DFT results

crystal & space group & system & theory & result \\
\hline
N$_{4}$Nb$_{2}$TaTi & P4mm & (110) facet, 4.3 Å slab & PBEsol & work function φ 3.2 eV \\
AgCd$_{4}$CuGa$_{2}$Se$_{8}$ & Pm & - & r2SCAN & mean atomic volume 26 Å3/atom \\
Se$_{2}$Si$_{2}$TiZr & P4mm & - & HSE06 & computed energy separation between the highest filled and lowest empty states 0.000 eV \\
C$_{2}$InNb$_{4}$Ni & P$\bar{6}$m2 & - & SG4 & mean density of states in a window of roughly ±0.2 eV centred on E$_{F}$ 0.519 states/eV per atom \\